DFT results

Task: estimate the DFT-r2SCAN result for Mg4SiGeSe8 [No. 216].
Answer: Mg2SiSe4–Mg2GeSe4 mixing energy (Fd-3m endmembers as reference) 0.938 meV atom⁻¹